Al2Lu (Fd-3m), interstitial C by DFT-r2SCAN => relaxation volume V_rel calculated with a supercell of 192 lattice sites 10.8 Å3, nearest defect atom–Al distance 1.96 Å
m-ZrO2, nearest-neighbor V_O–Al_Zr pair, energetically preferred configuration in each charge state by DD-r2SCAN (remark: a doubtful electronic state; not checked against measurements) => V_rel (q = 0) -2.4 Å3
wurtzite GaN (No. 186), nearest-neighbor N_i–P_N pair, energetically preferred configuration in each charge state by DFT-r2SCAN (remark: not checked against measurements) => V_rel (q = 0) 22.0 Å3, strain derivative of the formation energy in charge state 0 under tensile biaxial strain in the (001) plane -430 meV/%, strain sensitivity of the defect formation energy under [100] uniaxial tensile stress, signed minimum over orientations (q = 0) -178 meV/%, strain sensitivity of the defect formation energy under [100] uniaxial tensile stress, signed maximum over orientations (q = 0) -80 meV/%
c-Si, nearest-neighbor Mn_i–B_Si pair, energetically preferred configuration in each charge state by DFT-HSE06 => V_rel (q = 0) -10.2 Å3, lowest (most negative or least positive) strain derivative of the formation energy among defect orientations, (001) biaxial tension, q = 0 66 meV/%, max. slope of formation energy vs. (001) biaxial tensile strain across orientational variants of the defect, charge 0 85 meV/%, strain sensitivity of the defect formation energy under [110] uniaxial tensile stress, signed minimum over orientations (q = 0) 20 meV/%, strain sensitivity of the defect formation energy under [110] uniaxial tensile stress, signed maximum over orientations (q = 0) 47 meV/%
alpha-W, point defect O_i, in the lowest-lying minimum on its diffusion path by DFT-PBEsol (remark: this method missed its lab check) => Ω_rel 9.3 Å3
cubic CoSi2 (No. 225), point defect Sn_Si by DFT-r2SCAN => relaxation volume V_rel calculated with a supercell of 192 lattice sites 10.6 Å3, nearest defect atom–Co distance 2.43 Å, QTAIM charge of the Sn defect atom 0.59 e
monoclinic HfO2 (P21/c), P on O's site, in its lowest form at each charge by DFT-r2SCAN (remark: not checked against measurements) => relaxation volume (charge state -1, electron reservoir at the VBM) 5.0 Å3, relaxation volume (charge state -1, electron reservoir at the CBM) 4.1 Å3, change in formation energy per unit tensile biaxial strain in the (001) plane for charge state -1 with the Fermi level at the valence band maximum -356 meV/%, first derivative of the defect formation energy with respect to tensile strain, [100] uniaxial stress, q = -1, Fermi level pinned at the top of the valence band -47 meV/%
wurtzite ZnO (P63mc), Si on Zn's site next to a vacancy of Zn, in its lowest form at each charge by DD-r2SCAN (remark: not checked against measurements) => V_rel (q = 0) -3.0 Å3, strain derivative of the formation energy in charge state 0 under tensile biaxial strain in the (001) plane -1 meV/%, strain sensitivity of the defect formation energy under [100] uniaxial tensile stress, signed minimum over orientations (q = 0) -18 meV/%, strain sensitivity of the defect formation energy under [100] uniaxial tensile stress, signed maximum over orientations (q = 0) 15 meV/%
4H-SiC (P63mc), Al on C's site, in its lowest form at each charge by DFT-r2SCAN (remark: the same atoms are lower as another defect; not checked against measurements) => V_rel (q = 0) 18.7 Å3, strain derivative of the formation energy in charge state 0 under tensile biaxial strain in the (001) plane -426 meV/%, strain sensitivity of the defect formation energy under [100] uniaxial tensile stress, signed minimum over orientations (q = 0) -201 meV/%, strain sensitivity of the defect formation energy under [100] uniaxial tensile stress, signed maximum over orientations (q = 0) -155 meV/%
beta-Si3N4 (P63/m), O on N's site next to Si on N's site, in its lowest form at each charge by DD-r2SCAN (remark: not checked against measurements) => V_rel (q = 0) 10.6 Å3, strain derivative of the formation energy in charge state 0 under tensile biaxial strain in the (001) plane -229 meV/%, strain sensitivity of the defect formation energy under [100] uniaxial tensile stress, signed minimum over orientations (q = 0) -181 meV/%, strain sensitivity of the defect formation energy under [100] uniaxial tensile stress, signed maximum over orientations (q = 0) 114 meV/%
hexagonal Ru (No. 194), point defect V_Ru by DFT-r2SCAN => relaxation volume V_rel calculated with a supercell of 216 lattice sites -4.4 Å3, distance from the vacancy to the nearest Ru atom 2.61 Å
cubic Cu (No. 225), point defect S_Cu by DFT-r2SCAN => relaxation volume V_rel calculated with a supercell of 216 lattice sites 3.7 Å3, nearest defect atom–Cu distance 2.56 Å, QTAIM charge of the S defect atom -0.75 e
β-Ga2O3, nearest-neighbor N_O–C_O pair, energetically preferred configuration in each charge state by DD-r2SCAN (remark: not checked against measurements) => relaxation volume (charge state +3, electron reservoir at the VBM) 9.4 Å3, relaxation volume (charge state +3, electron reservoir at the CBM) 31.0 Å3, change in formation energy per unit tensile biaxial strain in the (001) plane for charge state +3 with the Fermi level at the valence band maximum -43 meV/%, first derivative of the defect formation energy with respect to tensile strain, [100] uniaxial stress, q = +3, Fermi level pinned at the top of the valence band 68 meV/%
Ta (Im-3m), Sc on Ta's site by DFT-r2SCAN (remark: the same calculation in PBEsol missed its lab check) => Ω_rel 3.6 Å3, slope of the defect formation energy versus biaxial strain in the (110) plane (tensile positive) -44 meV/%, dE_f/dε (uniaxial stress ∥ [100], tensile ε > 0) -11 meV/%
BN (F-43m), Cr on B's site, in its lowest form at each charge by DFT-r2SCAN (remark: not checked against measurements) => relaxation volume (charge state -1, electron reservoir at the VBM) 11.8 Å3, relaxation volume (charge state -1, electron reservoir at the CBM) 11.3 Å3, minimum dE_f/dε over defect orientations for biaxial tensile strain in the (001) plane, q = -1, E_F at the VBM -510 meV/%, (dE_f/dε_∥)_max over orientations, (001) biaxial strain, tension positive, q = -1, E_F = E_VBM -425 meV/%, strain derivative of the defect formation energy for uniaxial stress along [110] (tensile strain positive), charge state -1, E_F at the VBM, minimum over defect orientations -257 meV/%, formation energy change per unit tensile strain under [110] uniaxial stress, highest value over orientations, q = -1, E_F at the valence band maximum -214 meV/%
alpha-quartz GeO2 (P3121), vacancy of Ge next to interstitial H, in its lowest form at each charge by DFT-r2SCAN (remark: not checked against measurements) => V_rel (q = 0) -11.8 Å3
ZrSiO4 (I41/amd), vacancy of Si, in its lowest form at each charge by DFT-HSE06 (remark: a doubtful state; not checked against measurements) => relaxation volume (charge state -1, electron reservoir at the VBM) 4.9 Å3, relaxation volume (charge state -1, electron reservoir at the CBM) 0.5 Å3
cubic Ag (No. 225), point defect Si_Ag by DFT-r2SCAN (remark: the same calculation in PBEsol missed its lab check) => Ω_rel -2.8 Å3, slope of the defect formation energy versus biaxial strain in the (111) plane (tensile positive) 19 meV/%, dE_f/dε (uniaxial stress ∥ [100], tensile ε > 0) 3 meV/%
RuAl (Pm-3m), interstitial Al, having pushed one Ru off its site by DFT-r2SCAN (remark: may depend on the cell's size) => relaxation volume V_rel calculated with a supercell of 216 lattice sites 26.4 Å3, nearest defect atom–Ru distance 2.23 Å, QTAIM charge of the Al defect atom 1.64 e
θ-Al2O3 (C2/m), N on O's site, in its lowest form at each charge by DD-r2SCAN (remark: not checked against measurements) => relaxation volume (charge state -1, electron reservoir at the VBM) 3.5 Å3, relaxation volume (charge state -1, electron reservoir at the CBM) -3.7 Å3, change in formation energy per unit tensile biaxial strain in the (001) plane for charge state -1 with the Fermi level at the valence band maximum -82 meV/%, first derivative of the defect formation energy with respect to tensile strain, [100] uniaxial stress, q = -1, Fermi level pinned at the top of the valence band -30 meV/%
cassiterite (SnO2), nearest-neighbor V_O–Al_Sn pair, energetically preferred configuration in each charge state by DFT-HSE06 (remark: not checked against measurements) => relaxation volume (charge state +1, electron reservoir at the VBM) -6.3 Å3, relaxation volume (charge state +1, electron reservoir at the CBM) 2.5 Å3, change in formation energy per unit tensile biaxial strain in the (001) plane for charge state +1 with the Fermi level at the valence band maximum 100 meV/%, first derivative of the defect formation energy with respect to tensile strain, [100] uniaxial stress, q = +1, Fermi level pinned at the top of the valence band 21 meV/%
B20 CoSi (P213), Zr on Co's site by DFT-PBEsol (remark: not checked against measurements) => Ω_rel 16.7 Å3, on-site magnetic moment of the solute 0.0 μB, defect-induced magnetic moment change ΔM 0.0 μB, slope of the defect formation energy versus biaxial strain in the (001) plane (tensile positive) -306 meV/%, dE_f/dε (uniaxial stress ∥ [100], tensile ε > 0) -110 meV/%
A-type La2O3, nearest-neighbor V_O–Ge_La pair, energetically preferred configuration in each charge state by DD-r2SCAN (remark: not checked against measurements) => relaxation volume (charge state +3, electron reservoir at the VBM) 2.7 Å3, relaxation volume (charge state +3, electron reservoir at the CBM) 4.2 Å3, change in formation energy per unit tensile biaxial strain in the (001) plane for charge state +3 with the Fermi level at the valence band maximum 222 meV/%, strain derivative of the defect formation energy for uniaxial stress along [100] (tensile strain positive), charge state +3, E_F at the VBM, minimum over defect orientations -26 meV/%, formation energy change per unit tensile strain under [100] uniaxial stress, highest value over orientations, q = +3, E_F at the valence band maximum 84 meV/%
orthorhombic Si2N2O (No. 36), point defect P_Si, energetically preferred configuration in each charge state by DFT-HSE06 (remark: not checked against measurements) => relaxation volume (charge state +1, electron reservoir at the VBM) -7.8 Å3, relaxation volume (charge state +1, electron reservoir at the CBM) 1.5 Å3, change in formation energy per unit tensile biaxial strain in the (001) plane for charge state +1 with the Fermi level at the valence band maximum 121 meV/%, first derivative of the defect formation energy with respect to tensile strain, [100] uniaxial stress, q = +1, Fermi level pinned at the top of the valence band 58 meV/%
fluorite CaF2, point defect H_i, energetically preferred configuration in each charge state by DFT-HSE06 (remark: not checked against measurements) => relaxation volume (charge state +1, electron reservoir at the VBM) 6.9 Å3, relaxation volume (charge state +1, electron reservoir at the CBM) 19.1 Å3, minimum dE_f/dε over defect orientations for biaxial tensile strain in the (001) plane, q = +1, E_F at the VBM -91 meV/%, (dE_f/dε_∥)_max over orientations, (001) biaxial strain, tension positive, q = +1, E_F = E_VBM -34 meV/%, strain derivative of the defect formation energy for uniaxial stress along [110] (tensile strain positive), charge state +1, E_F at the VBM, minimum over defect orientations -64 meV/%, formation energy change per unit tensile strain under [110] uniaxial stress, highest value over orientations, q = +1, E_F at the valence band maximum 17 meV/%
tetragonal W5Si3 (No. 140), off-center O on the Si site, Si on Wyckoff site 8h by DFT-r2SCAN (remark: another form has nearly the same energy) => relaxation volume V_rel calculated with a supercell of 192 lattice sites -1.1 Å3, nearest defect atom–W distance 1.95 Å, off-centre displacement of the O defect atom from its site 0.87 Å, QTAIM charge of the O defect atom -1.16 e
wurtzite AlN (P63mc), P on N's site, in its lowest form at each charge by DFT-r2SCAN (remark: not checked against measurements) => relaxation volume (charge state +2, electron reservoir at the VBM) 14.3 Å3, relaxation volume (charge state +2, electron reservoir at the CBM) 27.8 Å3, change in formation energy per unit tensile biaxial strain in the (001) plane for charge state +2 with the Fermi level at the valence band maximum -193 meV/%, strain derivative of the defect formation energy for uniaxial stress along [100] (tensile strain positive), charge state +2, E_F at the VBM, minimum over defect orientations -100 meV/%, formation energy change per unit tensile strain under [100] uniaxial stress, highest value over orientations, q = +2, E_F at the valence band maximum -53 meV/%
WC (P-6m2), O trapped at a vacancy of W, O next to 5 W and 1 C, host C displaced off the lattice sites by DFT-r2SCAN (remark: rough, from a coarse k-mesh) => Ω_rel -0.9 Å3
Rh (Fm-3m), interstitial H, most stable site, H next to 6 Rh by DFT-r2SCAN (remark: rough, from a coarse k-mesh) => Ω_rel 2.5 Å3
θ-CuAl2 (No. 140), point defect Nb_Al by DFT-PBEsol (remark: not checked against measurements) => Ω_rel 0.1 Å3, slope of the defect formation energy versus biaxial strain in the (001) plane (tensile positive) 17 meV/%, dE_f/dε (uniaxial stress ∥ [100], tensile ε > 0) 6 meV/%
bixbyite In2O3 (No. 206), point defect Cr_In, energetically preferred configuration in each charge state by DD-r2SCAN (remark: not checked against measurements) => relaxation volume (charge state +1, electron reservoir at the VBM) -9.9 Å3, relaxation volume (charge state +1, electron reservoir at the CBM) -4.2 Å3
B3 AlAs, point defect H_i, energetically preferred configuration in each charge state by DFT-r2SCAN (remark: not checked against measurements) => relaxation volume (charge state -1, electron reservoir at the VBM) 0.6 Å3, relaxation volume (charge state -1, electron reservoir at the CBM) 3.7 Å3, minimum dE_f/dε over defect orientations for biaxial tensile strain in the (001) plane, q = -1, E_F at the VBM -10 meV/%, (dE_f/dε_∥)_max over orientations, (001) biaxial strain, tension positive, q = -1, E_F = E_VBM 12 meV/%, strain derivative of the defect formation energy for uniaxial stress along [110] (tensile strain positive), charge state -1, E_F at the VBM, minimum over defect orientations -15 meV/%, formation energy change per unit tensile strain under [110] uniaxial stress, highest value over orientations, q = -1, E_F at the valence band maximum 27 meV/%